Computed values

According to LDA, the (001) surface of BaAsF in Cmcm (8.7 Å thick film) (remark: doubtful: it includes the strain energy of another functional's geometry) has a specific surface energy of 0.54 J/m^2.
According to r²SCAN, the (101) surface of Sr4Mg5La in P4/mmm (12.0 Å thick film) has a specific surface energy of 0.69 J/m^2.
At the LDA level, the (11-20) surface of PbMn2O6 in P-31m (4.9 Å film) (remark: not the ground state; doubtful: it includes the strain energy of another functional's geometry) shows a specific surface energy of 0.94 J/m^2.
According to PET-OMAD-S (machine-learned potential), the (001) surface of HfZr2 in Cmcm (10.1 Å thick film) has a specific surface energy of 1.65 J/m^2.
At the r²SCAN+rVV10 level, the (100) surface of MnPt2Cu6 in C2/m (10.5 Å thick film) (remark: not the ground state; doubtful: it includes the strain energy of another functional's geometry) shows a specific surface energy of 2.19 J/m^2.
According to MACE-MPA-0 (machine-learned potential), the (110) surface of IrPt8 in I4/mmm (5.9 Å thick film) has a specific surface energy of 1.89 J/m^2.
According to HSE, the (110) surface of InTaO3 in C2/m (12.5 Å thick film) (remark: doubtful: it includes the strain energy of another functional's geometry) has a specific surface energy of 0.47 J/m^2.
According to HISS, the (100) surface of Zr2PdSi2 in Immm (7.6 Å thick film) (remark: doubtful: it includes the strain energy of another functional's geometry) has a specific surface energy of 2.34 J/m^2.
At the HSE level, the (100) surface of Fr2MgF4 in I4/mmm (8.4 Å thick film) shows a specific surface energy of 0.26 J/m^2.
According to HISS, the (10-10) surface of MgZrSe2 in P63/mmc (9.6 Å thick film) (remark: doubtful: it includes the strain energy of another functional's geometry) has a specific surface energy of 1.13 J/m^2.
According to PET-OMAD-S (machine-learned potential), the (100) surface of Sr2ZnNAs in P21/m (19.5 Å film) has a specific surface energy of 0.55 J/m^2.
At the r²SCAN level, the (110) surface of CoNi2Zn in P4/mmm (5.3 Å thick film) shows a specific surface energy of 2.07 J/m^2.
According to r²SCAN, the (100) surface of TiNbMoCo in Imm2 (11.1 Å thick film) (remark: doubtful: it includes the strain energy of another functional's geometry) has a specific surface energy of 2.62 J/m^2.
According to r²SCAN, the (110) surface of TaNbMoMn in F-43m (4.4 Å film) has a specific surface energy of 2.80 J/m^2.
According to GGA-PBEsol, the (100) surface of Nb8Co in I4/mmm (4.8 Å thick film) has a specific surface energy of 2.71 J/m^2.
At the HSE level, the (010) surface of MgCd2STe2 in Cm (4.4 Å thick film) shows a specific surface energy of 0.24 J/m^2.